r²SCAN predicts that He in an interstitial position (He_i) in orthorhombic C2SiV4 in Cmcm has a binding energy of a single interstitial He atom of -4.19 eV, a volume occupied by a single inserted He atom of 7.1 Å3 and a M_tot(host cell + one He atom) − M_tot(host cell) of 0.00 Bohr magnetons.
r²SCAN predicts that interstitial He in HfZr4C5 in I4/mmm has a binding energy of a single interstitial He atom of -4.24 eV, a volume occupied by a single inserted He atom of 5.2 Å3 and a M_tot(host cell + one He atom) − M_tot(host cell) of 0.00 Bohr magnetons.
r²SCAN gives He in an interstitial position (He_i) in hexagonal Hf2InN in P63/mmc a binding energy of a single interstitial He atom of -3.11 eV, a volume occupied by a single inserted He atom of 5.6 Å3 and a M_tot(host cell + one He atom) − M_tot(host cell) of 0.00 Bohr magnetons.
r²SCAN predicts that interstitial He in Ni2GeSi in P21/m has a binding energy of a single interstitial He atom of -3.43 eV, a volume occupied by a single inserted He atom of 7.7 Å3 and a M_tot(host cell + one He atom) − M_tot(host cell) of 0.00 Bohr magnetons.
r²SCAN gives He in an interstitial position (He_i) in orthorhombic CuIrLa in Imma a binding energy of a single interstitial He atom of -2.50 eV, a volume occupied by a single inserted He atom of 7.4 Å3 and a M_tot(host cell + one He atom) − M_tot(host cell) of 0.00 Bohr magnetons.
r²SCAN predicts that He in an interstitial position (He_i) in orthorhombic Ir2Si3Y3 in Cmcm (remark: in a cell of 32 atoms) has a binding energy of a single interstitial He atom of -1.20 eV and a volume occupied by a single inserted He atom of 3.1 Å3.
r²SCAN predicts that He in an interstitial position (He_i) in rock-salt scandium phosphide in Fm-3m has a binding energy of a single interstitial He atom of -2.64 eV, a volume occupied by a single inserted He atom of 7.8 Å3 and a M_tot(host cell + one He atom) − M_tot(host cell) of 0.00 Bohr magnetons.
r²SCAN predicts that He in an interstitial position (He_i) in orthorhombic GeN2Ti4 in Cmcm has a binding energy of a single interstitial He atom of -3.62 eV, a volume occupied by a single inserted He atom of 3.9 Å3 and a M_tot(host cell + one He atom) − M_tot(host cell) of 0.00 Bohr magnetons.